Computed values

Task: estimate the GGA-PBE result for RbLuO$_{2}$ in R$\bar{3}$m, #166.
Answer: density ρ 7.26 g/cm3, E$_{hull}$ (compound itself excluded from the hull) -62 meV per atom and energy of cohesion 5.45 eV/atom
When RbLuO2 (R-3m) is measured, the density is 7.6 g/cm³.